Computed values

Mo4S6TeSe, two-dimensional crystal
functional: RPBE
remark: doubtful: it includes the strain energy of another functional's geometry
energy of mixing from Mo2S3Se and Mo2S3Te as such sheets: -0.832 meV/atom